At the r²SCAN level, Pt2IrRh (Pmm2) shows a L* value of 91, a color coordinate a* of 0.00, a b* value of 2 and a chroma C* of 2.
At the r²SCAN level, ScNiCu2 (I-4m2) shows a magnitude of e²qQ/h at the Ni site of 1.24 MHz and a highest NQR transition frequency for Ni of 0.620 MHz.
At the r²SCAN level, V2CoSe4 (C2/m) shows a Vzz at the Co nucleus of 5.50 ×10²¹ V/m², an electric field gradient asymmetry η at the cobalt nucleus of 0.50, a magnitude of e²qQ/h at the Co site of 55.9 MHz, a highest NQR transition frequency for Co of 11.7 MHz, a Vzz at the V nucleus of 2.84 ×10²¹ V/m² and an electric field gradient asymmetry η at the vanadium nucleus of 0.44.
At the r²SCAN level, the 119Sn Mössbauer spectrum of BaSrSn (Pnma) shows an isomeric shift of Sn referred to CaSnO3 or SnO2 of 1.94 mm/s, a quadrupole splitting (QS) at the Sn site of -0.17 mm/s, a Vzz at the Sn nucleus of 1.89 ×10²¹ V/m² and an electric field gradient asymmetry η at the tin nucleus of 0.77.
According to r²SCAN, MgCa2Ba8 (C2/m) has a modulus of elasticity in shear of 6.2 GPa, an E of 15.5 GPa, a Poisson's ratio of 0.25, a volumetric mass density of 3.17 g/cm^3, a bulk modulus −V(∂P/∂V) of 10.2 GPa and a universal anisotropy index A^U of 1.5.
According to r²SCAN+rVV10, GaSr2SbTe5 (Cmc2_1) has an occupation n_5s per Te atom of 1.8, a DOS-weighted average of E − E_VBM over occupied Te 5s states of -10.81 eV, an occupation n_5p per Te atom of 4.7 and a DOS-weighted average of E − E_VBM over occupied Te 5p states of -2.21 eV.
According to r²SCAN, CuSrNaF6 (P312) has a magnetization M of 0.00 μB/atom.
At the r²SCAN level, Nb7Ti (I4/mmm) shows a spectral position of the reflectivity minimum of 580 nm and a reflectivity at the dip wavelength of 51 %.